DFT results

Calculations on Y3Fe4Ga4 (I-43m) with HSE12 yield a DOS near E_F (about ±0.4 eV) of 0.455 states/eV per atom, a spin polarization near E_F of -30.48 % and a largest atomic spin magnetic moment of 2.957 μ_B.
Calculations on YCuSTe (P2₁/c) with DFT-HSE06 yield a K_0 of 66 GPa.